Computed values

| crystal | system | method | remark | ²H QCC (C_Q) [MHz] | asymmetry parameter of the nuclear quadrupole interaction |
|---|---|---|---|---|---|
| InGaZnO₄ (amorphous, low density, 4.75 g/cm³) | H atom (neighbours Ga at 1.61 Å (which has 3 O), Zn at 1.74 Å (3 O); nearest O at 2.71 and 2.78 Å) at an O vacancy holding one H (charge -1; as H on metal; the missing O was bonded to 2 Ga and 1 Zn; nearest metals Zn at 1.7 Å, Ga at 1.7 Å, Ga at 2.9 Å, Ga at 3.5 Å and In at 3.8 Å) | r2SCAN meta-GGA | such values missed their lab check, which had only other elements; a learned potential made the glass; metals trap two of the electrons, and in HSE06 such forms are almost never as stable as charge +1 | 0.080 | 0.24 |